DFT results

At the WC level, a (1 0 0)-oriented PdCuGa surface (I4mm, No. 107) (t_film = 6.2 Å) shows a DOS near EF (about ±0.2 eV) of 0.477 states/eV per atom.

According to r2SCAN+rVV10, a (1 0 0)-oriented MgNiP surface (P4/nmm, No. 129) (t_film = 7.5 Å) has a DOS near EF (about ±0.2 eV) of 0.534 states/eV per atom.

According to vdW-DF-cx, a (0 1 0)-oriented Ru2CoNiGe4 surface (Cm, No. 8) (t_film = 3.7 Å) has a DOS near EF (about ±0.2 eV) of 1.011 states/eV per atom.

According to HSEsol, a (100)-oriented film of BaInP (film thickness ~8 Å, plane indexed on the ordered lattice, Sr replacing the outermost Ba atoms) (remark: doubtful) has a DOS near EF (about ±0.2 eV) of 0.228 states/eV per atom.

At the DFT-LDA level, a (10-10)-oriented MgHf2Ni4Al surface (P-3m1, No. 164) (t_film = 10.7 Å) shows a DOS near EF (about ±0.2 eV) of 0.593 states/eV per atom.

At the HSE level, the (0001) surface of Fe3Ni (R-3m) (6.5 Å film) shows a DOS near EF (about ±0.2 eV) of 0.216 states/eV per atom, a spin polarisation in the vicinity of the Fermi level of -18.12 % and a maximum local spin moment of 3.236 μB.

According to HSE12s, the (010) surface of SrMgAgAl2 (Imm2) (4.5 Å film) has a DOS near EF (about ±0.2 eV) of 0.544 states/eV per atom.

At the GGA-PBEsol level, a (10-10)-oriented Sc4RhAu2Ag surface (R-3m, No. 166) (t_film = 4.1 Å) (remark: doubtful) shows a DOS near EF (about ±0.2 eV) of 1.138 states/eV per atom.

According to HSE, a (1 1 0)-oriented TaNb2W3 surface (P4/mmm, No. 123) (t_film = 4.5 Å) has a DOS near EF (about ±0.2 eV) of 0.932 states/eV per atom.

At the HSE level, the (110) surface of Mg4Cu5Zn (P4/mmm) (8.7 Å film) shows a DOS near EF (about ±0.2 eV) of 0.315 states/eV per atom.

According to r2SCAN+SOC, a (1 1 0)-oriented ScHfP2 surface (I4_1/amd, No. 141) (t_film = 5.5 Å) has a DOS near EF (about ±0.2 eV) of 0.407 states/eV per atom.

At the r²SCAN level, a (1 0 1)-oriented V2MnRu3 surface (P4/mmm, No. 123) (t_film = 11.3 Å) (remark: not the ground state) shows a DOS near EF (about ±0.2 eV) of 0.611 states/eV per atom, a spin polarisation in the vicinity of the Fermi level of 37.60 % and a maximum local spin moment of 4.149 μB.